First-principles data

Ni (space group Fm-3m), W migration by the vacancy mechanism, path: the lowest for long-range travel, on Ni's site, paired with a vacancy of Ni | DFT (PBEsol) | migration energy ΔE$_{m}$: 1.32 eV
tungsten vacancy on Si-terminated C11b WSi$_{2}$(001), bulk-truncated surface, most stable termination | DFT (PBEsol) (remark: the same calculation in r2SCAN missed its lab check on pure metals' adatoms; a lower path may exist; may not be converged with the cell's size; this ideal face wouldn't be stable in equilibrium) | migration activation energy: 1.88 eV
Ti$_{2}$AlN (space group P6$_{3}$/mmc), palladium diffusion by exchange with a vacancy, on the Al sublattice, in a pair with one Al vacancy | optB86b-vdW on r2SCAN geometries (remark: not checked against measurements; activation energies built on it missed their lab check) | migration energy in the (001) plane: 0.76 eV | peak energy of the highest impurity–vacancy exchange step, measured from the most strongly bound impurity–vacancy pair: 0.65 eV
MoP (space group P$\bar{6}$m2), germanium diffusion by exchange with a vacancy, on the P sublattice, in a pair with one P vacancy | DFT (r2SCAN) (remark: not checked against measurements; activation energies built on it missed their lab check) | migration energy in the (001) plane: 1.93 eV | upper bound on the migration barrier for three-dimensional diffusion: 4.07 eV | peak energy of the highest impurity–vacancy exchange step, measured from the most strongly bound impurity–vacancy pair: 1.80 eV